Calculated properties

Crystal	System	Theory	Remark	Result
non-crystalline Si3N4 with 4.3 surface NH2 and 4.3 surface NH per square nanometer	MoCl5 adsorbed on a full inhibitor layer of pinacolborane (bound by HBpin + H* → BC6H12O2* + H2; 1.7 per nm²), less one molecule per cell,, 1.16 nm² cell, gas at 10 Pa	transition-state theory on rev-vdW-DF2//r2SCAN+rVV10	not checked against measurements; one patch of a glass that a learned potential made; the slab has a lower form; with estimated vibrations	log10 of the equilibrium fractional coverage by the intact molecule, ignoring reactions (400 °C) -5.2
bare (0001) face of ruthenium	(cyclopentadienyl)tris(dimethylamido)hafnium adsorbed on a full inhibitor layer of butanoic acid (bound by nPrCOOH → C4H7O2* + ½ H2; 6.3 per nm²), less one molecule per cell,, 1.57 nm² cell, gas at 10 Pa	transition-state theory on rev-vdW-DF2//r2SCAN+rVV10	not checked against measurements; with estimated vibrations	log10 of the equilibrium fractional coverage by the intact molecule, ignoring reactions (250 °C) -11.2
methylated amorphous SiO2 with 2.8 Si-CH3/nm² and 1.4 OH/nm² (model of SiOCH)	triisobutylaluminium adsorbed, 1.45 nm² cell, gas at 10 Pa	transition-state theory on optB88-vdW//r2SCAN+rVV10	not checked against measurements; crowded by its periodic images; one patch of a glass that a learned potential made; the slab may have a lower form	log10 of the equilibrium fractional coverage by the intact molecule, ignoring reactions (250 °C) -1.7
O-terminated TiN(111) with 1 ML O on the sites of the next N layer and H on 1/3 of the O atoms	MoCl5 adsorbed on a full inhibitor layer of trimethoxy(propyl)silane (bound by Si(nPr)(OMe)3 + H* → SiC5H13O2* + CH4O; 1.8 per nm²), 1.62 nm² cell, gas at 10 Pa	transition-state theory on rev-vdW-DF2//r2SCAN+rVV10	not checked against measurements; each molecule is taken to wait as the bound ion; the adsorbed precursor is ionized, so this holds only at about one per cell; with estimated vibrations	log10 of the equilibrium fractional coverage by the intact molecule, ignoring reactions (400 °C) -2.6
bare (110) face of tungsten	HfCl4 adsorbed on a full inhibitor layer of (dimethylamino)trimethylsilane (bound by SiMe3(NMe2) → SiC5H14N* + ½ H2; 2.0 per nm²), 1.48 nm² cell, gas at 10 Pa	transition-state theory on r2SCAN+rVV10	not checked against measurements; it binds more strongly between the inhibitors; with estimated vibrations	log10 of the equilibrium fractional coverage by the intact molecule, ignoring reactions (250 °C) -9.7
bare (111) face of copper	bis(cyclopentadienyl)ruthenium adsorbed, 0.88 nm² cell, gas at 10 Pa	transition-state theory on r2SCAN+rVV10	-	log10 of the equilibrium fractional coverage by the intact molecule, ignoring reactions (250 °C) -4.8
bare Mo(110)	butylphosphonic acid adsorbed, 1.12 nm² cell, gas at 10 Pa	transition-state theory on rev-vdW-DF2//r2SCAN+rVV10	this method missed its lab check on desorption	log10 of the equilibrium fractional coverage by the intact molecule, ignoring reactions (250 °C) 0.0
amorphous Al2O3 with 7.2 OH per 100 Å² of surface	MoCl5 adsorbed on a full inhibitor layer of hexafluoroacetylacetone (enol) (bound by Hhfac + OH* → C5HO2F6* + H2O; 2.7 per nm²), 1.11 nm² cell, gas at 10 Pa	transition-state theory on HSE06-D3(BJ)//r2SCAN+rVV10	not checked against measurements; one patch of a glass that a learned potential made; the slab has a lower form; with estimated vibrations	log10 of the equilibrium fractional coverage by the intact molecule, ignoring reactions (400 °C) -10.1